* Hg1 S1 Se1 Zn1 (R3m), temperature: 300: Boltzmann equation in PET-MAD, on a structure that the potential relaxed and DFT didn't MLIP-BTE fraction of phonon thermal conductivity arising from intermode tunneling at 300 K 4.00 %, four-phonon scattering fraction for heat-carrying phonons at 300 K (BTE, MLIP) 32.0 %, Λ at κ_cum/κL = 0.5 (MLP-based phonon BTE, 300 K) 10.9 nm, lattice thermal conductivity along the a axis at 300 K from the Boltzmann transport equation with a machine learning interatomic potential 2.17 W/m·K, lattice thermal conductivity along the b axis at 300 K from the Boltzmann transport equation with a machine-learning potential 2.17 W/m·K, lattice thermal conductivity along [001] at 300 K obtained by solving the BTE with MLIP force constants 0.89 W/m·K
* Ga1 N1 Sr1 (P4/nmm): r2SCAN net magnetic moment μ 0.0 μ_B/atom
* Cd1 Nd3 O1 (Pm-3m): r2SCAN ΔHf -1.4 eV per atom
* Be2 Cu1 Ga1 Se4 (I-42m): r2SCAN+rVV10 ρ_calc 5.05 g cm⁻³, E_hull (compound itself excluded from the hull) 25 meV/atom, cohesive energy of the solid 3.94 eV per atom
* CaFeTeO6 (P312): r2SCAN ΔHf -1.8 eV per atom
* O4 Sb1 Ta1 (I41/amd): DD-r2SCANH with spin-orbit coupling calculated band gap Eg 3.1 eV [expt.: O4 Sb1 Ta1 (phase not stated): band gap = 3.7 eV (powder)]
* Cd1 Cu2 S1 Se3 Si1 (Cm): HSE06 calculated direct band gap 1.71 eV
* HfZrO (P21/c): r2SCAN cell volume per atom 16 Å³/atom
* As3 Ga4 P1 (P-43m): Boltzmann equation in r2SCAN anisotropy factor κ_lat(max)/κ_lat(min) at T = 300 K from the BTE with the r2SCAN meta-GGA 1.00, r2SCAN BTE phonon thermal conductivity κph in the direction of poorest heat conduction at 300 K 38.24 W/m·K, mean phonon Γ/ω (r2SCAN, 300 K) 0.6 %, BTE-calculated mean phonon thermal conductivity κph at 300 K using the r²SCAN functional 38.24 W/m·K
* BaCuInF7 (P21/c): r2SCAN+U ρ_calc 5.25 g cm⁻³, E_hull (compound itself excluded from the hull) 23 meV/atom
* AlGeSe3 (P-31m): ensemble Monte Carlo (on r2SCAN's valleys corrected by HSE06) average electron velocity over the first 50 nm at 100 kV/cm 2.02 10⁷ cm/s, electron vd (100 kV/cm) 0.95 10⁷ cm/s
* B6 Ca1 O18 Sn1 Sr6 (R-3): HSE06 ΔHf -2.8 eV per atom